Calculated properties

- monoclinic Co2Ti5 (#15), +2% uniaxial strain along [010]: PET-OMat-S (machine-learned potential) cell volume per atom 15.3 Å3/atom
- ZrAgGe (I4/mmm): HSE density of states within about 0.2 eV of the Fermi energy 0.229 states/eV per atom
- C2H2N2S2 (Pbca), at 3 GPa: r2SCAN+D3(BJ) density ρ 2.051 g/cm^3, average nearest-neighbour interatomic distance 1.283 Å, shortest H–X distance (X in the first shell) 1.044 Å, longest H bond length in the first coordination shell 1.080 Å, ΔV/V_0 -14.84 %
- triclinic C10H10Br2CdN6O2 (#2): GW (G₀W₀@r2SCAN) computed E_g^dir 4.837 eV